Calculated properties

compound; symmetry; theory; calculated min. direct gap [eV]
SrCaTi2N4; P4mm, No. 99; HSE12s; 2.167